crystal	space group	functional	a [Å]	length of lattice vector b [Å]	unit-cell parameter c [Å]	density [g/cm^3]	mean NN distance [Å]	lattice angle β of the conventional cell [degrees]
CaH4O2Br2	C2/m, No. 12	hybrid DFT (HSE06)	9.859	9.244	4.281	2.223	1.438	115.4